Computed values

compound; system; method; remark; ¹⁷O quadrupolar coupling constant C_Q [MHz]; electric-field-gradient (EFG) asymmetry η
a-InGaZnO4 (cooling rate 270 K/ps); "O atom (bonded to 1 In, 1 Ga and 1 Zn; 2.85 Å from the defect) at an O vacancy holding one H (charge +1; as H on metal; the missing O was bonded to 2 In and 2 Zn; nearest metals Zn at 1.7 Å, Zn at 2.0 Å, In at 2.1 Å, In at 3.0 Å and In at 3.5 Å)"; DFT-r2SCAN; "such values missed their lab check; a learned potential made the glass"; 5.04; 0.61